Compound & Space group & Method & Calculated band gap [eV] \\
\hline
Mg2Cd2SeTe3 & Amm2 & HSEsol & 1.91 \\